Computed values

crystal & case & method & remark & result \\
\hline
α-In$_{2}$Se$_{3}$-type AlGaS$_{2}$Se monolayer, atomic planes S/Al/Se/Ga/S from bottom to top & the polar form is the one with its fourfold metal below, in a form with sixfold metals and the middle anion off-centre, on its own relaxed lattice & r²SCAN+rVV10 & not checked against measurements & energy relative to the polar form -96.37 meV per 5-atom cell \\
α-In$_{2}$Se$_{3}$-type monolayer of Al$_{2}$SSe$_{2}$ (S-Al-Se-Al-Se from the bottom) & the polar form is the one with its fourfold metal below, in the reversed form with its fourfold metal above, on the polar form's lattice & r²SCAN+rVV10 & not checked against measurements & energy relative to the polar form 56.80 meV per 5-atom cell; electrostatic potential step (vacuum above minus below) 2.102 V \\
α-In$_{2}$Se$_{3}$-type Ga$_{2}$Se$_{2}$Te QL, atomic order Se-Ga-Se-Ga-Te (bottom first) & the polar form is the one with its fourfold metal below, in a form with one fourfold metal, as in the polar form, but sheared, on its own relaxed lattice & r²SCAN & not checked against measurements; the gap closes away from the polar form, so it's sensitive to the k-mesh & energy relative to the polar form -1.04 meV per 5-atom cell \\
AlInSe$_{3}$ quintuple layer of α-In$_{2}$Se$_{3}$ type (Se-In-Se-Al-Se from the top) & the polar form is the one with its fourfold metal below, in a form with the polarity reversed, on its own relaxed lattice & GGA-PBEsol & not checked against measurements & energy relative to the polar form -4.76 meV per 5-atom cell \\